DFT results

Formula & Space group & Functional & Average distance from Si to its 2 nearest neighbors [angstrom] & Average distance from Ge to its 2 nearest neighbors [angstrom] \\
\hline
B$_2$SiGe$_3$P$_2$ & C2, no. 5 & HSE06 hybrid DFT & 2.019 & 2.079 \\